According to r2SCAN+rVV10, orthorhombic SrLaO2I in Cmcm has a DOS effective mass m_d* of the conduction band of 1.8 m_0, an electron effective density of states (Nc) at 300 K of 6.1e+19 cm^-3, an energy of the next conduction band above the lowest one of 0.07 eV, a m_h* of 2.4 m_0, a hole density-of-states effective mass of 8.1 m_0 and a VB effective density of states at 300 K of 5.7e+20 cm^-3.